First-principles data

* amorphous InGaZnO4 cooled from the melt at 3 K/ps, Ga atom (bonded to 4 O at 1.81 to 1.97 Å) (the higher in coupling of 2 such), quenched, defect-free, sample ID 2: LAK on r²SCAN geometries (remark: such values missed their lab check; a learned potential made the glass) quadrupole coupling C_Q of ⁷¹Ga 26.2 MHz